Simulation summary

AgScS2 [R3m], (11-20) surface, 7.5 Å film | PBEsol | ionization potential 5.8 eV
monoclinic ordered NaCl0.6Br0.4(100) slab [C2/m], 4.5 Å thick layer | BLYP | ionization potential 6.0 eV
tetragonal LaTeF(100) slab [P4/nmm], 8.5 Å thick layer | PBEsol | ionization potential 5.0 eV
monoclinic ordered Cd0.6Zn0.4S(010) slab [Cm], 4.0 Å thick layer | PBEsol | ionization potential 6.0 eV
Rb2Cs2Se3S3 [Cm], (010) surface, 11.9 Å film | LDA | ionization potential 4.4 eV
MoSTe [P-3m1], sheet, 2 layers | vdW-DF-cx | ionization potential 5.8 eV
zinc-blende Si0.5Ge0.5(110) slab, hydrogen-terminated film, 7.9 Å thick | PBE0@PBE | ionization potential 5.3 eV
perovskite BaZrS3 [Pnma], (100) surface, 7.1 Å film | PBEsol | ionization potential 6.0 eV
rhombohedral Sb2SeTe2 [R3m], free-standing 2D crystal, 3 monolayers | PBE+D3(BJ) (remark: doubtful) | ionization potential 5.3 eV
rhombohedral InAlPAs(11-20) slab [R3m], 10.1 Å thick layer | PBE | ionization potential 5.1 eV
rock-salt calcium telluride(001) slab [Fm-3m], 12.6 Å thick layer | r2SCAN | ionization potential 4.9 eV
Sc2TiSiO7 [Cm], (010) surface, 4.3 Å film | LDA | ionization potential 5.6 eV